First-principles data

Li2Au in R3m | PW91 | formation energy per atom: -0.28 eV atom⁻¹
Ge2In2O5 in P-3m1 | PBE (remark: doubtful: it includes the strain energy of another functional's geometry) | formation energy per atom: -1.03 eV atom⁻¹
KCuCrN2 in P-4m2 | PET-OMat-S (machine-learned potential) | formation energy per atom: -0.03 eV atom⁻¹
La2LuTaO7 in Cmmm | PBEsol (remark: doubtful: it includes the strain energy of another functional's geometry) | formation energy per atom: -3.29 eV atom⁻¹
PbGeC2 in P-4m2 | r2SCAN | formation energy per atom: 0.93 eV atom⁻¹
MoReS4 in R3m | rev-vdW-DF2 | formation energy per atom: -0.71 eV atom⁻¹
vacancy-ordered double perovskite Cs2TiCl6 | PBE | formation energy per atom: -1.89 eV atom⁻¹; vs experiment: formation enthalpy -1797 kJ/mol
Y3AlO6 in R-3 | r2SCAN | formation energy per atom: -3.62 eV atom⁻¹
CaPbZr2O6 in P4/mmm | LAK (remark: doubtful: it includes the strain energy of another functional's geometry) | formation energy per atom: -3.12 eV atom⁻¹
PtNi7Ge2Si6 in Pm | PBEsol | formation energy per atom: -0.55 eV atom⁻¹
Ca2MgH4P2O10 in P-1 | LDA (remark: doubtful: it includes the strain energy of another functional's geometry) | formation energy per atom: -2.66 eV atom⁻¹
NbWSe4 in P-6m2 | LDA (remark: doubtful: it includes the strain energy of another functional's geometry) | formation energy per atom: -0.73 eV atom⁻¹
CdZn3S4 in P3m1 | PBEsol | formation energy per atom: -0.76 eV atom⁻¹
W4SSe7 in P3m1 | r²SCAN+rVV10 (remark: doubtful: it includes the strain energy of another functional's geometry) | formation energy per atom: -0.64 eV atom⁻¹
LiHP2O6 in R32 | PBE+D3(BJ) (remark: doubtful: it includes the strain energy of another functional's geometry) | formation energy per atom: -1.48 eV atom⁻¹
BiGaAl2Sb4 in P-4m2 | RPBE | formation energy per atom: -0.05 eV atom⁻¹
In4B3P7 in R3m | PBE | formation energy per atom: 0.14 eV atom⁻¹
Pb2HfTaO6 in P4/mmm | r2SCAN (remark: doubtful: it includes the strain energy of another functional's geometry) | formation energy per atom: -2.56 eV atom⁻¹
Al5Sb4As in R3m | PBEsol | formation energy per atom: -0.15 eV atom⁻¹
WSiC2 in P3m1 | PBEsol | formation energy per atom: 0.18 eV atom⁻¹
BiSb in Fm-3m | PET-OMAD-S (machine-learned potential) | formation energy per atom: 0.02 eV atom⁻¹
LuIn3 in Pm-3m | PET-OMat-S (machine-learned potential) | formation energy per atom: -0.33 eV atom⁻¹
In4AlSb5 in I-4 | r2SCAN (remark: doubtful: it includes the strain energy of another functional's geometry) | formation energy per atom: -0.25 eV atom⁻¹
Al5BN6 in P3m1 | MACE-MPA-0 (machine-learned potential) | formation energy per atom: -1.24 eV atom⁻¹
Ge3HfSn2S9 in Cmmm | PBE (remark: doubtful: it includes the strain energy of another functional's geometry) | formation energy per atom: -0.09 eV atom⁻¹
HfTiGe2 in Pmma | PBEsol | formation energy per atom: -0.52 eV atom⁻¹
Ga2AlP3 in C222 | PBEsol (remark: doubtful: it includes the strain energy of another functional's geometry) | formation energy per atom: -0.45 eV atom⁻¹
PbZn3SeSTe2 in Cm | PET-OMat-S (machine-learned potential) | formation energy per atom: -0.47 eV atom⁻¹
Sc2AlIn3N6 in P2/m | PBEsol | formation energy per atom: -0.76 eV atom⁻¹
Ba3PbTa2O9 in P63/mmc | r2SCAN | formation energy per atom: -2.99 eV atom⁻¹
rock-salt TiC in Fm-3m | PBE | formation energy per atom: -0.92 eV atom⁻¹; vs experiment: formation enthalpy -43.85 kcal/mol (cubic)
HfCrGa4 in Pmmm | PET-OMat-S (machine-learned potential) | formation energy per atom: -0.04 eV atom⁻¹